Au3CdNiSe4 (space group P-43m)
functional: PBE
volume: 25 Å^3/atom

Si5GeP8 (space group Pm)
functional: PET-OMat-S (machine-learned potential)
wavenumber of the lowest-lying optical phonon at the Brillouin zone centre (negative if imaginary): -138.3 cm^-1

TiHfPb2O6 (space group Fm-3m)
functional: PBEsol
volume: 13 Å^3/atom

NiWO4 (space group Cmmm), spins alternating (010) planes
functional: LDA
remark: doubtful: it includes the strain energy of another functional's geometry
ΔE relative to the ferromagnetic (FM) start: 9.48 meV per Ni atom